PET-OMat-S (machine-learned potential) predicts that a neutral W vacancy in WRuNi2 in P4/mmm (32-atom cell, from the pure elements) has a defect formation energy of 1.5 eV. HSE06 gives the neutral point defect Ba_Ca (next to 12 Al, 3 Ba and 1 Ca) in BaCa3Al8 in R3m (48-atom cell, from the pure elements) (remark: doubtful: it includes the strain energy of another functional's geometry) a defect formation energy of 0.3 eV. HSE06 gives the neutral point defect V_Sb (4-fold site) in HfZr2Pt4Sb4 in I-42m (33-atom cell, from the pure elements) (remark: doubtful: it includes the strain energy of another functional's geometry) a defect formation energy of 4.6 eV. r2SCAN predicts that the neutral point defect V_N in a sheet of GaBNP (32-atom cell, from the pure elements) (remark: doubtful: it includes the strain energy of another functional's geometry) has a defect formation energy of 3.7 eV. HSE06 predicts that a neutral Si vacancy (site 3 of 4) in Si4C in C2/m (30-atom cell, Si-rich) (remark: doubtful: it includes the strain energy of another functional's geometry) has a defect formation energy of 1.7 eV. r2SCAN predicts that the neutral point defect V_Sc (14-fold site) in Sc4Au3Ge in R-3m (32-atom cell, from the pure elements) has a defect formation energy of 1.8 eV. PBEsol gives the neutral point defect V_Cd (next to 1 Se and 3 Te) in Cd3ZnSeTe3 in Pm (32-atom cell, from the pure elements) a defect formation energy of 2.4 eV. r2SCAN+rVV10 predicts that a neutral Bi vacancy (site 1 of 2) in RbKSn2Bi2 in P3m1 (24-atom cell, from the pure elements) (remark: doubtful) has a defect formation energy of 2.0 eV. LDA gives the neutral point defect Sc_Y in YScIn2N4 in Cmmm (32-atom cell, from the pure elements) (remark: doubtful: it includes the strain energy of another functional's geometry) a defect formation energy of 0.0 eV. PET-OMAD-S (machine-learned potential) predicts that the neutral point defect V_S (next to 1 Hf, 1 Sn and 1 Zr) in HfZrSn2S8 in C2/m (24-atom cell, from the pure elements) has a defect formation energy of 1.7 eV. r2SCAN gives the neutral point defect V_Ga in Hf5Ga2Sb in Fmmm (32-atom cell, from the pure elements) a defect formation energy of 2.9 eV. r2SCAN predicts that the neutral point defect Ag_i in potassium tetrafluoroargentate (KAgF4) in I4/mcm (24-atom cell, from the pure elements) has a defect formation energy of 0.0 eV. PET-OMat-S (machine-learned potential) predicts that the neutral point defect V_Sn (4-fold site) in LaPdAgSn2 in P4/nmm (30-atom cell, from the pure elements) has a defect formation energy of 1.8 eV. r2SCAN predicts that the neutral point defect Ti_Zn (next to 3 Ti and 8 Zn) in TiZn6 in R-3m (28-atom cell, Zn-rich) has a defect formation energy of 1.8 eV. r2SCAN+D3(BJ) gives the neutral point defect V_Sn (site 1 of 2) in Ti2Sn2SSe7 in P3m1 (36-atom cell, from the pure elements) a defect formation energy of 4.7 eV. r2SCAN gives the neutral point defect V_Cl in calcium nitride chloride (Ca2NCl) in P6_3/mmc (32-atom cell, from the pure elements) a defect formation energy of 5.0 eV.